LaPtGa (Pnma); r²SCAN+rVV10; magnetization M 0.0 μB/atom